First-principles data

| crystal | system | functional | remark | seg. energy w.r.t. mid-film (negative means favorable) [eV per La] |
|---|---|---|---|---|
| slab model of the monoclinic ZrO2 (-111) surface (P21/c, free-standing, 6 cation layers) | 2×1 supercell, non-passivated, 2 La_Zr and 1 V_O in each 89 Å² cell, dopants placed in the outermost cation layer | r2SCAN on r2SCAN+rVV10 geometries | the same calculation in r2SCAN+rVV10 missed its lab check | -1.682 |